Simulation summary

compound	case	functional	remark	-1/-2 trap level above the valence band edge of amorphous SiO₂ [eV]	energy from the -1/-2 transition level up to the amorphous SiO₂ CBM [eV]
C vacancy near the 4H-SiC/nitrided SiO₂ interface, polar faces	0.8 Å into the 4H-SiC from interface 2, the C face, (000-1), of 4H-SiC against nitrided SiO2, at a site bonded to 1 O + 3 Si	hybrid DFT (HSE06)	one site in one model; one charge is only metastable; this method missed its lab check	5.70	1.77